With r2SCAN, we obtain for LaCr2Ge2C [P4/mmm, tetragonal] (remark: doubtful) a magnetic moment per atom of 0.53 μB/atom.

With vdW-DF, we obtain for LuScNiGa [I4/mmm, tetragonal] (remark: doubtful: it includes the strain energy of another functional's geometry) an enthalpy of mixing ΔH_mix from the P4/mmm end members Sc2NiGa and Lu2NiGa of 7.644 meV atom⁻¹.

With SOGGA11, we obtain for a boron substitutional on phosphorus in chalcopyrite-type CuPN2 (1 in 8) (remark: doubtful: it includes the strain energy of another functional's geometry) an energy of substitution of -0.20 eV.

With LDA, we obtain for Ir3Zn2 [R-3m] a calculated band gap Eg of 0.00 eV.

Calculations on a neutral O interstitial in Zr3TiNb2N6 [P1] (24-atom cell, from the pure elements) with r2SCAN yield a formation enthalpy of -0.04 eV.

Calculations on AlBiV2O8 [P-1, triclinic] with PET-MAD-S 1.6+D3(BJ) (machine-learned potential) yield a Hill shear modulus of 45.11 GPa, an aggregate Young's modulus Y (VRH) of 116.4 GPa, a maximum zone-centre phonon frequency ω_max of the modelled cell of 923.4 cm^-1, a polycrystalline Poisson's ratio ν (Hill average) of 0.290, a longitudinal wave speed cL in a polycrystal of 5.139 km s⁻¹ and a transverse elastic wave velocity in the polycrystal of 2.796 km s⁻¹.

With HSE06, we obtain for a thin film exposing the (110) face of SrCaMgP2 (about 8 Å thick (on the ordered crystal's own axes), with Cd for the outermost Ca) an E_vac − E_CBM of 2.62 eV.

Calculations on CuAlSTe [Cc, monoclinic] with HSE06 yield a shortest nearest-neighbor distance of 2.289 Å.

With PBEsol, we obtain for a neutral silicon antisite on the palladium site (site 1 of 3) in Sr2MgPd4Si3 [P-4m2, tetragonal] (40-atom cell) a DOS within ~0.4 eV of EF of 0.474 states/eV per atom.

Calculations on BiPTe [Pnma, orthorhombic] with PBEsol yield a cell volume per atom of 27.0 A^3/atom.

With MACE-MPA-0 (machine-learned potential), we obtain for Ba4CuAgO8 [Cmmm, orthorhombic] a cell volume per atom of 16.2 A^3/atom.

With vdW-DF3-opt2, we obtain for Pt substituting for Ag in SrAgCuSi2 [I-4m2] (1 in 5) a DOS within ~0.4 eV of EF of 0.352 states/eV per atom.

With PBEsol, we obtain for an yttrium substitutional on uranium in LiUN2 [I4_1/amd, tetragonal] (25% Y) a DOS within ~0.4 eV of EF of 0.775 states/eV per atom, a DOS spin polarization near EF of 26.23 %, a total spin magnetic moment of the cell of 0.949 μB and a max. atomic spin moment ms of 0.280 μB.

Calculations on the (10-11) hexagonal close-packed Al surface (19.6 Å film) with r2SCAN yield an avg. NN distance rNN of 2.812 Å, a height difference between the highest and lowest nuclei in the film of 17.58 Å and a shortest nearest-neighbor distance of 2.805 Å.

With r2SCAN, we obtain for Rh3Co [P6_3/mmc, hexagonal] a DOS spin polarization near EF of -14.61 % and a max. atomic spin moment ms of 2.268 μB.

With PBEsol, we obtain for Sc3Cu2Al [P4/mmm] a DOS within ~0.4 eV of EF of 0.747 states/eV per atom.